First-principles data

SiC (F4̄3m, cubic) (strained along the (111) plane normal, no lateral cell relaxation) was studied in r²SCAN, where its volumetric strain at a tensile strain of 1.2% equals 1.2 %, its volumetric strain at a tensile strain of 3% equals 3.0 %, its volumetric strain at a tensile strain of 6% equals 6.0 %, its volumetric strain at a tensile strain of 9% equals 9.0 %, its volumetric strain at a tensile strain of 12% equals 12.0 % and its volumetric strain at a tensile strain of 15% equals 15.0 %. An ordered substitutional alloy with N occupying 1/8 of the P sites in InP (F4̄3m, cubic) (neutral In₈P₇N supercell, space group F4̄3m, (111)[112̄] shear, all other stress components relaxed) was studied in r²SCAN, where its volume strain εV under 1.4% applied shear strain equals 0.0 %, its volume strain εV under 3.5% applied shear strain equals 0.0 %, its volume strain εV under 7% applied shear strain equals -0.2 %, its volume strain εV under 10.5% applied shear strain equals -0.4 %, its volume strain εV under 14% applied shear strain equals -0.7 % and its volume strain εV under 17.5% applied shear strain equals -1.1 %. BeTe (F4̄3m, cubic) (pure shear stress on the (111) plane in the [11̄0] direction) was studied in r²SCAN, where its volume strain εV under 21% applied shear strain equals -0.2 %, its volume strain εV under 24.5% applied shear strain equals -0.4 %, its volume strain εV under 28% applied shear strain equals -0.7 %, its volume strain εV under 31.5% applied shear strain equals -1.0 %, its volume strain εV under 35% applied shear strain equals -1.2 % and its volume strain εV under 37.2% applied shear strain equals -1.3 %. CoAl (Pm3̄m, cubic) (strained along the (100) plane normal, no lateral cell relaxation) was studied in r²SCAN (remark: run without spin, though a magnetic state lies lower at the highest stress; past the first instability in r2SCAN), where its volumetric strain at a tensile strain of 66% equals 66.0 % and its volumetric strain at a tensile strain of 69% equals 69.0 %. Within r²SCAN, an ordered substitutional alloy with La occupying 1/16 of the Cu sites in Cu (Fm3̄m, cubic) (charge-neutral Cu₁₅La supercell (Im-3m) under uniaxial tensile stress along [110]) is found to have a volumetric strain at a tensile strain of 6.2% of 0.5 % and a volumetric strain at a tensile strain of 7.5% of 0.5 %.